Simulation summary

Q: What does HSE06 on r2SCAN geometries give for a Ga atom (neighbours O at 1.77, 1.85, 1.89 and 1.91 Å; nearest metal Ga at 2.98 Å; 2.09 Å from the defect) at an O vacancy (charge +2; the missing O was bonded to 1 In and 2 Ga; nearest metals Ga at 1.6 Å, Ga at 2.1 Å, In at 2.3 Å, In at 3.3 Å and Zn at 3.6 Å) in a-InGaZnO4 model prepared by cooling at 270 K/ps (remark: such values missed their lab check; a learned potential made the glass; includes a lasting rearrangement of the glass)?
A: The nuclear quadrupole coupling constant C_Q of ⁷¹Ga is -29.9 MHz and the asymmetry η_Q of the quadrupole coupling tensor is 0.66.